Computed values

Q: What does r2SCAN+rVV10 with HSE06 band edges give for the hexagonal CaAgP(10-10)/cubic gallium arsenide (111)B heterointerface?
A: The valence-band edge of the film above that of the substrate is 0.390 eV and the conduction-band edge of the film above that of the substrate is -0.774 eV.

Task: estimate the r2SCAN+rVV10 result for cubic lanthanum nitride (100) covered by cubic strontium oxide (100), lattice match 2.
Answer: work of separation (WoS) 0.479 J/m^2, minimum interfacial distance 2.66 Å and interfacial dipole -0.740 eV